[DFT-PBEsol] InN₇Sc₃Y₃ [R3m], under biaxial strain of -0.75% in the (0001) plane: energy relative to the unstrained cell = 2.040 meV/atom, mean in-plane stress, positive in tension = -3.244 GPa